Computed values

r2SCAN ΔSCF on r2SCAN+rVV10 geometries predicts that an F atom (bonded to Xe, and to Hf of the surface) of intact adsorbed XeF2 on amorphous HfO₂ with a surface fluorine density of 6.7 nm⁻² (at a coverage of 0.84/nm²) (remark: not checked against measurements; one small patch, and a learned potential made the glass; the surface is metastable, as it has a lower form; at best metastable, as a reacted form is lower) has a F 1s CLS in the initial-state approximation, relative to F bonded to Xe in isolated XeF₂ molecules of 1.73 eV.
rev-vdW-DF2 gives the band of the bend of OH bonded to Si (mixed with the Si-O stretch of OH bonded to Si; motion of the slab's own bonds; the lower in wavenumber of 2 such; one mode per cell) at the reacting site before the step In-O-H* + HfCl4 → In-O-HfCl3* + HCl (earlier: InMe3 binds at O-H and loses Me as CH4, then H2O replaces the grafted group's Me with OH, releasing CH4 (twice)) on (101) surface of α-cristobalite SiO₂ with 4.9 Q³ silanols/nm² (cell covering 1.6 square nanometres) (remark: not checked against measurements) a per-cell infrared absorption intensity for light polarized normal to the surface of 24 km/mol.
HSE06 on r2SCAN geometries predicts that the 12 Ga atoms in a-GaZnO (Ga:Zn = 1:5) (quenched structure 6, no defects) (remark: such values missed their lab check; a learned potential made the glass) has a ⁷¹Ga C_Q magnitude averaged over all sites of 14.2 MHz, an average absolute nuclear quadrupole coupling constant (C_Q) of ⁷¹Ga for the 8 sites with 4-fold oxygen coordination of 14.0 MHz and an average absolute nuclear quadrupole coupling constant (C_Q) of ⁷¹Ga for the 4 sites with 5-fold oxygen coordination of 14.5 MHz.
HSE06-D3(BJ)//r2SCAN+rVV10 predicts that the reaction AlCl3(CO)* + CO(g) → AlCl3(CO)2* at a top Al atom (originally bonded to 3 O) on clean α-Al₂O₃(0001) (simulation cell with a 1.37 nm² cross-section parallel to the surface) (remark: not checked against measurements; a state may be metastable; the last uptake includes an O atom's return to its site) has a ΔE_uptake of the ligand of -0.23 eV.
r2SCAN on r2SCAN+rVV10 geometries gives a surface O atom (bonded to Zr, and to Hf of the adsorbate; 0.6 Å above the adsorbate-free surface's top heavy atom) beside the adsorbed product of the step O-H* + O-Hf(NMe2)3* → (O)2Hf(NMe2)2* + HNMe2 (earlier: Hf(NMe2)4 binds at O-H and loses NMe2 as HNMe2) on hydroxyl-covered monoclinic ZrO₂(1̄11) with a bridging OH density of 4.5 × 10¹⁴ cm⁻² (at a coverage of 0.75/nm²) (remark: the product may have lower forms) an initial-state Bader charge of O (no core hole) of -1.23 e and a Bader atomic charge q(O) in the core-hole final state, hole charge counted of -0.74 e.
r2SCAN gives an O atom (bonded to 2 In and 2 Zn; 2.93 Å from the defect) at an O vacancy (charge +2; the missing O was bonded to 2 In and 2 Zn; nearest metals Zn at 2.2 Å, In at 2.5 Å, In at 2.6 Å, Zn at 2.7 Å and Zn at 3.1 Å) in a-InZnO (In:Zn = 1:2) (remark: not checked against measurements; a learned potential made the glass; without the cell's charged background, about 0.2 eV higher per unit of positive charge; with the core hole its sign may differ) an initial-state O 1s binding energy relative to the average for oxygen in the defect-free film of 0.51 eV and a defect-induced initial-state shift in the O 1s binding energy of the same atom of 0.23 eV.
optB88-vdW//rev-vdW-DF2 gives the reaction CHCCCHCHO* → CHCCCHCO* + H* on Rh(100) (remark: the same calculation in rev-vdW-DF2 missed its lab check) an E_TS − E_IS, with the adsorbed reactant as initial state of 0.48 eV.
HSE06 gives W on Ga's site with added H near the interface of amorphous Al2O3 on β-Ga2O3(-201) (0.3 Å into the β-Ga2O3 from interface 1) (remark: one site in one model; one charge is only metastable; includes a wider rearrangement of the stack; not checked against measurements) an ε(0/-1) − E_VBM(β-Ga₂O₃) of 5.24 eV.
DD-r2SCAN predicts that Co on La's site in hexagonal La2O3 (space group P-3m1) (net spin 3 μB at charge -1 and 2 μB at charge -2, in a metastable form at charge -1) (remark: it has rearranged away from the named sites) has a (−/2−) level relative to the valence band maximum of 4.75 eV and a (−/2−) level's depth below the conduction band minimum of 1.28 eV.
rev-vdW-DF2 gives a bilayer of WSiGeN4 (N-Ge-N-W-N-Si-N from the bottom) on MoSi2N4 in AbBcBbA CaAbAaC stacking (stacking sequence read from the bottom up, capital letters denote anions, lattice-matched by strain) (remark: not checked against measurements) a valence band maximum with respect to the top-surface vacuum level of -5.013 eV and an E_C − E_vac,top of -3.483 eV.
HSE06 gives O interstitial near the interface of SiO₂ on both c-plane faces of 4H-SiC (model no. 3) (1.0 Å into the amorphous SiO2 from interface 1, the Si face, (0001), of 4H-SiC against SiO2, bonded to 2 Si at charge 0, bonded to 2 Si at charge -2, Fermi level at the VBM of 4H-SiC, against O2 molecules) (remark: one site in one model; its rebonding leaves an atom further out short of a bond; the defect moves or rebonds away from this site; not checked against measurements) an E_f (q = -1) of 0.74 eV.
HSE06 ΔSCF predicts that an O atom (bonded to 1 Al at 1.74 Å and 2 Hf at 2.09 to 2.32 Å; 2.6 Å from the defect's centre; 1.0 Å into the amorphous HfO2 from the interface) at an O vacancy with added H (charge -1; 0.3 Å into the amorphous HfO2 from the interface) in a stack of amorphous HfO₂ film on amorphous Al₂O₃ (remark: atoms' shifts narrowly missed their lab check; one small model of the interface; includes a wider rearrangement of the stack) has an O 1s chemical shift relative to the same atom in the absence of the defect of -0.17 eV.
r2SCAN predicts that an In atom (neighbours O at 2.01, 2.04, 2.08, 2.22 and 2.34 Å; nearest metal In at 3.23 Å; 3.64 Å from the defect) at an O vacancy (charge +2; the missing O was bonded to 4 In and 1 Zn; nearest metals Zn at 2.3 Å, In at 2.4 Å, In at 2.4 Å, In at 2.5 Å and In at 2.8 Å) in a-InZnO (In:Zn = 2:1) (remark: not checked against measurements; a learned potential made the glass; includes a lasting rearrangement of the glass; without the cell's charged background, about 0.2 eV higher per unit of positive charge; with the core hole its sign may differ) has an initial-state In 1s binding energy relative to the average for indium in the defect-free film of -0.13 eV and a defect-induced initial-state shift in the In 1s binding energy of the same atom of -0.18 eV.
RPBE//rev-vdW-DF2 gives the surface reaction (CH₃)₃CNH₂* → CH₃C(CH₂)(CH₃)NH₂* + H* over Ir(111) in the presence of 3.1 adsorbed acac groups per nm² (1.61 nm² cell, acac: acetylacetonate) (remark: the layer has a lower arrangement that the search missed; the layer rearranges into a higher form than its reference, and a lower one may exist; the search may have missed a lower arrangement of the layer; the clean surface's cell may differ in width) a transition-state energy relative to that on the clean surface, both referenced to the gas phase of 2.41 eV.
r2SCAN+rVV10 gives the etch step (*N)SiF3 + HCl(g) → *NH + SiClF3(g) (HCl breaking the last Si-N back bond; once the site has reacted with 2 HF) on F/NH-terminated β-Si₃N₄(0001) (6.0 F/nm², 6.0 NH/nm²) (computational cell spanning 1.50 nm² in the surface plane) (remark: one edge is a state of the slab's back) a highest occupied level of the slab relative to the vacuum level before reaction of -6.38 eV, a slab LUMO energy vs. vacuum before the reaction step of -1.76 eV, a highest occupied energy level of the slab relative to vacuum after the reaction step and removal of any gaseous product of -6.07 eV and a slab LUMO energy vs. vacuum after reaction, with any gas-phase product removed of -1.47 eV.
LAK on r2SCAN geometries gives an O atom (bonded to 4 Zn; 3.96 Å from the defect) at an O vacancy (charge +2; the missing O was bonded to 1 Ga and 2 Zn; nearest metals Zn at 2.1 Å, Zn at 2.1 Å, Ga at 2.5 Å, Zn at 2.9 Å and Zn at 3.3 Å) in a-GaZnO (Ga:Zn = 1:2) (remark: such values missed their lab check; a learned potential made the glass; includes a lasting rearrangement of the glass) an electric quadrupole coupling constant C_Q of the O-17 nucleus of -2.49 MHz.
ωB97M-V/C-PCM//B3LYP-D4 gives the oxidation of the Si–Ge bond in Si(GeH₃)₂(OH)-GeH₃ (a cluster model of SiGe) by aqueous H₂O₂ in the presence of NH₃ (1 mol dm⁻³ preassociated etchant, 3 further water molecules treated explicitly, oxidation in more than one elementary step) (remark: this method missed its lab check; ωB97M-V's barriers for Ge and SiGe are far above those from measured etch rates) a Gibbs free energy barrier at 25 °C (largest rise from the reactants or any preceding minimum) of 73.2 kJ mol⁻¹ and a common logarithm of the transition-state theory (TST) rate per bond per second with 1 molar pre-associated etchant at 25 °C of 0.0.
LC-ωPBE + transition-state theory with a kT/h prefactor gives a Si₂Ge≡Ge• centre near the SiO₂/relaxed Si₀.₅Ge₀.₅(001) interface (0.5 Å into the Si0.5Ge0.5 from interface 2, total charge 0, reaction: Ge• + H2O → Ge-OH + H) (remark: one path at one site in one model; the released atom ends up bonded, not free; not checked against measurements) a decadic logarithm of the forward rate constant in 1/s, corrected for zero-point energy, at 125 °C of -1.2, a decadic logarithm of the forward rate constant in 1/s, corrected for zero-point energy, at 400 °C of 4.8, a log10 of the reverse-reaction rate per second with zero-point vibrational energy correction, 125 °C of -0.7 and a log10 of the reverse-reaction rate per second with zero-point vibrational energy correction, 400 °C of 5.1.
HSE06 gives the P_Si-V_Si complex in 3C-SiC (3C polytype, charge -1, spin 1, about Cs symmetry, nucleus: C with 3 Si at 1.82 to 1.83 Å, 3.32 Å from the atom with the most spin) an isotropic ¹³C hyperfine coupling constant of 65.3 MHz, a dipolar part of the ¹³C hyperfine interaction, (A∥ − A_iso)/2 of 22.5 MHz, a spin density integrated over the atom's Voronoi cell of 0.516 electrons, a local s-channel spin population (PAW-sphere projection) of 0.027 electrons and a p-orbital spin population in the atom's PAW sphere of 0.259 electrons.
r2SCAN+rVV10 predicts that a Cl atom (bonded to Hf; one of 4 alike) of intact adsorbed HfCl4 on Si₀.₅Ge₀.₅(100) with all dimers as OH–Si–Ge–H, alternating in orientation along the row (at a coverage of 0.82/nm²) (remark: one random arrangement of the alloy) has a r(Cl-Hf) of 2.34 Å and a vertical offset Δz from the highest non-H atom of the pre-adsorption surface of 2.8 Å.
PBEsol predicts that perovskite-phase SrHfO₃ with Ge occupying 1 of the Hf sites in 8 formula units (fully relaxed, space group P1̄, pseudocubic a ≤ b ≤ c, single-domain response at constant strain, 0 K) (remark: the same calculation in r2SCAN+rVV10 missed its lab check; functionals give different space groups) has an avg. static dielectric constant κ of 32.9, a static k-value in the a direction of 33.0, a static permittivity ε_b of 33.5 and a static ε_r along c of 32.1.
optB88-vdW//rev-vdW-DF2 gives the reaction Ni(CH2CHCH2)2(g) + 4 SiH2I2(g) → NiSi2(s) + 2 SiI4(g) + 2 CH3CHCH2(g) + 3 H2(g) (remark: this method missed its lab check, putting depositions too far uphill) a ΔE_el for the reaction of -2.79 eV, a reaction free energy at 200 °C with each gas at 1 bar of -3.57 eV, a reaction free energy at 300 °C with each gas at 1 bar of -3.75 eV and a reaction free energy at 400 °C with each gas at 1 bar of -3.93 eV.
LAK on r2SCAN geometries gives an O atom (bonded to 1 In, 1 Ga and 1 Zn; 3.62 Å from the defect) at an O vacancy with one H 3.1 Å away (charge -1; as H on metal; the missing O was bonded to 2 Ga and 1 Zn; the metals nearest to the vacant site are In at 1.8 Å, Zn at 2.1 Å, Ga at 2.7 Å, In at 3.0 Å and Ga at 3.1 Å) in amorphous InGaZnO_x (In/Ga/Zn molar ratio 1/1/2) (remark: such values missed their lab check; a learned potential made the glass; it may ionize in a larger cell; metals trap two of the electrons, and in HSE06 such forms are almost never as stable as charge +1) an electric quadrupole coupling constant C_Q of the O-17 nucleus of 4.37 MHz.
r2SCAN+rVV10 predicts that MoO2Cl2 adsorbed on amorphous Ta2O5 with 4.7 OH per nm² (coverage 0.79 per nm², intact) (remark: not checked against measurements; distant slab atoms move, so it may depend on the cell's size; one small patch, and a learned potential made the glass; the surface is metastable, as it has a lower form) has a binding energy to the surface (negative if bound) of -1.59 eV.
r2SCAN on r2SCAN+rVV10 geometries gives a surface Ge atom (bonded to 3 Ge, and to Si of the adsorbate; 0.1 Å above the adsorbate-free surface's top heavy atom) beside the adsorbed product of the step Ge-H* + SiH(NMe2)3 → Ge-SiH(NMe2)2* + HNMe2 on Ge(100)-(2×1) with two H atoms per dimer, one at each end (at a coverage of 0.78/nm²) (remark: the product may have lower forms) an initial-state Bader charge of Ge (no core hole) of -0.18 e and a Bader atomic charge q(Ge) in the core-hole final state, hole charge counted of -0.64 e.
RPBE on r2SCAN geometries predicts that the Ga_Ta defect in Ta₄N₅ (space group No. 87) (element-rich limits at μ_i = μ_i(pure element) or where a vacancy formation energy reaches zero, other compounds neglected) (remark: not checked against measurements) has a heat of solution of bulk gallium at the Ta-rich limit of 3.07 eV and a heat of solution of bulk gallium at the N-rich limit of 1.30 eV.
PBEsol on r2SCAN geometries gives vacancy-mediated rhodium diffusion in IrSi (space group No. 62) (Ir-site species + V_Ir pair, cell setting with b < a < c) (remark: not checked against measurements; an upper bound; activation energies built on it missed their lab check) a migration energy along [010] of 2.92 eV, an upper bound on the 3D migration barrier of 3.11 eV and an E_saddle,max (solute hops) − E_min (solute–vacancy pair) of 2.75 eV.
optB88-vdW//rev-vdW-DF2 gives CH₂CC* → CHCC* + H*, Al/Cu-terminated θ-CuAl₂(101) (remark: the same calculation in rev-vdW-DF2 missed its lab check; the surface itself rearranges; the barrier may be far too high, as the path may not begin at the reactant's lowest pose) an E_TS − E_IS, with the adsorbed reactant as initial state of 1.51 eV.
harmonic transition-state theory on rev-vdW-DF2 gives the NiCl₂* + Al* → AlCl* + NiCl* step on the (111) surface of Ni (remark: this method missed its lab check on barriers; the saddle is only one stage's, and another may be higher; DFT didn't follow the whole path) a lg(k_rev/s⁻¹) at 300 °C, site-normalised, unit coverages of 9.2.
RPBE//r2SCAN+rVV10 predicts that the etch step H(g) → H (on the site's neighbour Si), with the surface's Si-Si parted (the first reaction of H• near the Sn-Si back bond of (*Si)2(*SiH)SnH; Sn in place of the reacting Si atom) on silicon (100) surface in the 2×1 reconstruction with one hydrogen atom at each end of every dimer (computational cell spanning 1.18 nm² in the surface plane) (remark: not checked against measurements) has a product energy minus the sum of the isolated reactant energies of -0.88 eV.
a mean-field microkinetic model on RPBE//rev-vdW-DF2 (worse than guessing on published processes) predicts that thermal ALD of W on W(110) from Cp2WH2, then H₂O (doses: 10 Pa for 2 s then 100 Pa for 10 s, with 5 s purges) (remark: this model missed its lab check; the precursor already loosens a ligand as it lands; the model has no sink for the precursor's carbon, so any that stays limits growth; saturation is unsure, as dense layers rebuild the surface; no growth of W, with solid C favoured; that may be false, as this functional puts deposition too far uphill) has a net W loading per cycle at T = 100 °C of 0.00 atoms/nm², a net W loading per cycle at T = 200 °C of 0.00 atoms/nm² and a net W loading per cycle at T = 300 °C of 0.00 atoms/nm².
r2SCAN gives a Zn atom (bonded to 5 O; 3.50 Å from the defect) at an O vacancy with one H 2.9 Å away (charge -1; as H on metal; the missing O was bonded to 1 Ga and 2 Zn; the metals nearest to the vacant site are Ga at 1.5 Å, Zn at 1.7 Å, Zn at 1.8 Å, Zn at 2.7 Å and Ga at 3.3 Å) in amorphous InGaZnO_x (In/Ga/Zn molar ratio 1/3/6) (remark: such values missed their lab check; a learned potential made the glass; metals trap two of the electrons, and in HSE06 such forms are almost never as stable as charge +1; the sign means little, as η is near 1) a C_Q(⁶⁷Zn) of 13.4 MHz and a η (EFG) of 0.94.